Simulation summary

rhombohedral HfCdN<sub>2</sub> (R-3m); DFT-HSE06; calculated VBM–CBM gap: 1.48 eV
hexagonal ZnSnS<sub>2</sub> (P6<sub>3</sub>mc); r2SCAN+rVV10; m<sub>e</sub>*: 0.36 m₀